Calculated properties

At the DFT-r2SCAN level, O diffusing interstitially in V2AlC (P63/mmc, #194) (rate-limiting saddle for three-dimensional diffusion, O bonded to 6 V, with host C atoms pushed off their ideal sites) shows a nearest O–V separation of 1.94 Å and an off-center displacement of O from the vacancy at the nearest ideal C site of 0.11 Å.